According to r2SCAN+rVV10, La$_2$Se$_3$ [#62] has a compression modulus of 66 GPa. At the r²SCAN level, ScZr$_3$C$_3$N [#160] shows a compression modulus of 219 GPa. According to r2SCAN+rVV10, Be3TeSe2 [P61] has a compression modulus of 73 GPa. At the r²SCAN level, Li2MgSiTe2Se2 [Pc] shows a compression modulus of 30 GPa.